Relaxed structures from a DFT study of the reaction Si-H* + P(NMe2)3 → Si-P(NMe2)2* + HNMe2 (ligand exchange on a hydrogen-ended surface) on Si(100)-(2×1), with one H on each dimer atom

They can include metastable forms, forms that only their symmetry keeps from distorting, and reference structures, such as a clean host or a free molecule. Many lattices were held, and may come from another functional. Learned potentials proposed many of the starting structures, and made any amorphous part.

A slab (4 C, 35 H, 2 N, 1 P and 56 Si atoms), relaxed in r2SCAN+rVV10 with the first 32 atoms held:
98
Lattice="10.8715 0 0 0 10.8715 0 0 0 30" pbc="T T F"
H 0.806 0.806 6.006
H 6.239 0.804 6
H 1.912 1.912 6.006
H 7.35 1.914 6
H 3.524 3.524 6.006
H 8.957 3.522 6
H 4.63 4.63 6.006
H 10.068 4.632 6
H 0.804 6.239 6
H 6.242 6.242 6.006
H 7.348 7.348 6.006
H 1.914 7.35 6
H 3.522 8.957 6
H 8.959 8.959 6.006
H 4.632 10.068 6
H 10.066 10.066 6.006
Si 0 0 6.928
Si 5.436 0 6.928
Si 2.718 2.718 6.928
Si 8.154 2.718 6.928
Si 0 5.436 6.928
Si 5.436 5.436 6.928
Si 2.718 8.154 6.928
Si 8.154 8.154 6.928
Si 4.077 1.359 8.287
Si 9.513 1.359 8.287
Si 1.359 4.077 8.287
Si 6.795 4.077 8.287
Si 4.077 6.795 8.287
Si 9.513 6.795 8.287
Si 1.359 9.513 8.287
Si 6.795 9.513 8.287
Si 8.131 0.024 9.644
Si 5.462 2.692 9.64
Si 10.849 2.741 9.644
Si 8.177 5.412 9.641
Si 2.695 5.459 9.643
Si 0.022 8.132 9.641
Si 5.413 8.177 9.644
Si 2.742 10.849 9.641
Si 1.362 1.357 10.915
Si 4.08 4.072 10.912
Si 6.796 6.792 10.915
Si 9.512 9.512 10.918
Si 6.795 1.36 11.086
Si 9.508 4.074 11.083
Si 1.356 6.798 11.08
Si 4.078 9.517 11.083
Si 0.001 0.001 12.23
Si 2.725 2.714 12.228
Si 5.44 5.427 12.227
Si 8.15 8.153 12.231
Si 5.437 0.003 12.489
Si 8.152 2.716 12.491
Si 10.867 5.436 12.477
Si 2.717 8.158 12.478
Si 9.589 1.276 13.722
Si 4.004 1.439 13.734
Si 1.435 4.002 13.705
Si 6.714 4.15 13.734
Si 4.153 6.717 13.703
Si 9.431 6.869 13.722
Si 6.877 9.439 13.723
Si 1.283 9.593 13.724
Si 2.205 0.516 14.943
Si 0.504 2.224 14.931
Si 3.217 4.938 14.924
Si 7.636 5.948 14.943
Si 5.929 7.65 14.93
Si 10.365 8.659 14.935
Si 4.917 3.237 14.954
Si 8.649 10.378 14.962
H 2.573 0.138 16.342
H 0.156 2.648 16.317
H 2.832 5.325 16.316
H 8.014 5.579 16.342
H 5.499 7.993 16.315
H 10.767 8.258 16.319
H 5.265 2.889 16.361
P 7.684 0.473 16.766
H 8.58 8.676 17.425
H 10.361 10.429 17.394
N 9 1.142 17.607
N 6.987 10.031 17.589
H 5.231 0.255 17.909
H 7.906 2.888 17.982
C 10.153 0.391 18.069
H 0.166 1.039 18.091
H 7.085 8 18.097
C 7.731 8.886 18.08
H 5.111 9.394 18.281
C 5.763 10.275 18.338
C 8.758 2.343 18.394
H 9.639 2.996 18.357
H 8.115 9.043 19.1
H 10.009 10.856 19.082
H 5.959 10.483 19.401
H 8.55 2.114 19.451

A slab (4 C, 35 H, 2 N, 1 P and 56 Si atoms), relaxed in r2SCAN+rVV10 with the first 32 atoms held:
98
Lattice="10.8715 0 0 0 10.8715 0 0 0 30" pbc="T T F"
H 0.806 0.806 6.006
H 6.239 0.804 6
H 1.912 1.912 6.006
H 7.35 1.914 6
H 3.524 3.524 6.006
H 8.957 3.522 6
H 4.63 4.63 6.006
H 10.068 4.632 6
H 0.804 6.239 6
H 6.242 6.242 6.006
H 7.348 7.348 6.006
H 1.914 7.35 6
H 3.522 8.957 6
H 8.959 8.959 6.006
H 4.632 10.068 6
H 10.066 10.066 6.006
Si 0 0 6.928
Si 5.436 0 6.928
Si 2.718 2.718 6.928
Si 8.154 2.718 6.928
Si 0 5.436 6.928
Si 5.436 5.436 6.928
Si 2.718 8.154 6.928
Si 8.154 8.154 6.928
Si 4.077 1.359 8.287
Si 9.513 1.359 8.287
Si 1.359 4.077 8.287
Si 6.795 4.077 8.287
Si 4.077 6.795 8.287
Si 9.513 6.795 8.287
Si 1.359 9.513 8.287
Si 6.795 9.513 8.287
Si 8.132 0.024 9.645
Si 5.464 2.693 9.64
Si 10.847 2.74 9.642
Si 8.177 5.412 9.641
Si 2.694 5.461 9.641
Si 0.021 8.136 9.642
Si 5.412 8.177 9.642
Si 2.74 10.848 9.643
Si 1.351 1.354 10.916
Si 4.082 4.077 10.905
Si 6.796 6.795 10.912
Si 9.51 9.514 10.922
Si 6.799 1.362 11.086
Si 9.508 4.072 11.081
Si 1.358 6.802 11.078
Si 4.079 9.516 11.082
Si 10.863 0.001 12.247
Si 2.724 2.715 12.209
Si 5.438 5.434 12.225
Si 8.147 8.154 12.23
Si 8.155 2.717 12.498
Si 10.865 5.44 12.467
Si 2.717 8.16 12.48
Si 5.444 10.87 12.482
Si 4.003 1.437 13.707
Si 1.447 4.015 13.685
Si 6.716 4.158 13.729
Si 4.162 6.729 13.707
Si 9.43 6.866 13.712
Si 6.886 9.446 13.73
Si 1.281 9.588 13.731
Si 9.589 1.284 13.754
Si 2.217 0.517 14.932
Si 0.534 2.239 14.914
Si 4.912 3.232 14.923
Si 3.225 4.942 14.913
Si 7.64 5.954 14.942
Si 5.937 7.659 14.942
Si 10.359 8.647 14.932
Si 8.661 10.358 15.001
H 2.599 0.161 16.332
H 0.194 2.664 16.305
H 5.241 2.863 16.328
H 2.841 5.302 16.311
H 8.026 5.579 16.337
H 5.519 8.002 16.33
H 10.743 8.232 16.316
H 8.614 2.16 16.356
P 7.888 10.288 17.148
H 10.444 0.702 17.22
H 7.353 3.053 17.22
C 8.009 2.177 17.266
N 7.204 0.968 17.36
H 0.457 10.14 17.781
C 10.505 10.831 18.015
H 8.683 2.304 18.128
N 9.249 10.12 18.139
H 5.624 1.917 18.361
H 5.642 0.146 18.496
C 6.268 1.04 18.481
H 10.067 8.293 18.823
H 10.763 0.484 18.946
H 8.331 8.522 19.131
C 9.297 9.029 19.096
H 6.784 1.124 19.451
H 9.531 9.405 20.102
